PET-MAD-S 1.6+D3(BJ) (machine-learned potential) predicts that Ga₃Se₂S [Cm] has a formation energy of -0.73 eV/atom. r²SCAN predicts that gallium replacing germanium (Ga_{Ge}) in A15 V₃Ge [Pm3̄n] (1 of 8 replaced) has a density of states within about 0.4 eV of the Fermi level of 1.222 states/eV per atom. GGA-PBEsol predicts that a TiGeCSi(112̄0) slab [P3m1] (3.6 Å thin film) has a calculated band gap of 0.24 eV. GGA-PBE predicts that aluminum replacing manganese (Al_{Mn}) in KMn₂As₂ [I4/mmm] (1 of 10 replaced) (remark: doubtful) has a density of states within about 0.4 eV of the Fermi level of 0.497 states/eV per atom and a spin polarisation near the Fermi level of 14.14 %. GGA-PBE gives iodine replacing tellurium (I_{Te}) (site 2 of 4) in a sheet of BiSbSeTe₂ (1 of 8 replaced) (remark: doubtful) a work function of 4.13 eV. GGA-PBEsol gives a neutral carbon interstitial (Cᵢ) in Zr₂InC MAX phase (pure-element reservoirs, 32-atom supercell) a formation energy of 2.25 eV. GFN1-xTB (tight binding) gives Si₇C [P1̄] a density of states within about 0.4 eV of the Fermi level of 0.119 states/eV per atom. revPBE gives a ScAlN₂(010) slab [C2/m] (7.6 Å thin film) an electron affinity of 2.75 eV.